First-principles data

formula	case	functional	remark	activation barrier with respect to the separately adsorbed reactants [eV]
reaction Mo(N(CH3)2)4* + H* → Mo(N(CH3)2)3* + HN(CH3)2* on Mo(110) precovered with 11.4 H per nm²	1.75 nm² cell	rev-vdW-DF2	this method missed its lab check on clean surfaces' barriers	1.39
reaction Ru(C2H5)Cp(CO)2* + H* → RuCp(CO)2* + C2H6* on Ru(10-15)	-	r2SCAN+rVV10//rev-vdW-DF2	the same calculation in rev-vdW-DF2 missed its lab check; a much lower path may exist	2.30